First-principles data

Compound & Space group & Case & Functional & Remark & Result \\
\hline
rutile (TiO₂) & - & Cr substitutional on Ti (CrTi), charge +1, spin 1/2, about C1 symmetry, nucleus: Ti with 6 O at 1.90 to 2.01 Å, 2.94 Å from the atom with the most spin & DD-PBE0 on HSE06 geometries & not checked against measurements & ⁴⁷Ti quadrupolar coupling constant -24.7 MHz \\
β-Si₃N₄ & P6₃/m & Ti–C complex (TiSi–CSi), charge -1, spin 1/2, about Cs symmetry, nucleus: Ti with 5 N at 1.93 to 2.42 Å, part of the defect and with the most spin & DD-PBE0 on HSE06 geometries & not checked against measurements & ⁴⁷Ti quadrupolar coupling constant -30.7 MHz \\
HfZrO₄ & Pc & Ti–C complex (TiHf–CO), polar orthorhombic phase, Hf and Zr in alternate (001) planes, charge +1, spin 1/2, on the O site with 2 Hf and 1 Zr at a mean 2.11 Å, about C1 symmetry, nucleus: Ti with 6 O at 1.96 to 2.33 Å and 1 C at 2.02 Å, part of the defect, 2.02 Å from the atom with the most spin & PBEsol on HSE06 geometries & not checked against measurements; this charge is never the stable one & ⁴⁷Ti quadrupolar coupling constant -52.1 MHz \\
monoclinic ZrO2 & P21/c & Si on Zr's site next to Ti on Zr's site, charge +1, spin 1/2, about C1 symmetry, nucleus: Ti with 6 O at 1.81 to 2.29 Å, part of the defect, 4.85 Å from the atom with the most spin & DFT-HSE06 & not checked against measurements; a lower, rearranged state exists & ⁴⁷Ti quadrupolar coupling constant 33.9 MHz; EFG asymmetry (Vxx − Vyy)/Vzz 0.39 \\
HfO₂ & Pca2₁ & Ti–Sc complex (TiHf–ScHf), charge 0, spin 1/2, about C1 symmetry, nucleus: Ti with 7 O at 1.98 to 2.28 Å, part of the defect, 2.03 Å from the atom with the most spin & DD-PBE0 on HSE06 geometries & not checked against measurements; a lower, rearranged state exists; the electron may be partly the host's own & ⁴⁷Ti quadrupolar coupling constant 22.7 MHz \\
4H-SiC & - & Ti–N complex (TiSi–NC), 4H polytype, charge 0, spin 1/2, on the hexagonal site of C and the quasi-cubic site of Si, about Cs symmetry, nucleus: Ti with 3 C at 2.01 to 2.13 Å and 1 N at 2.11 Å, part of the defect and with the most spin & PBEsol on HSE06 geometries & not checked against measurements & ⁴⁷Ti quadrupolar coupling constant -21.6 MHz \\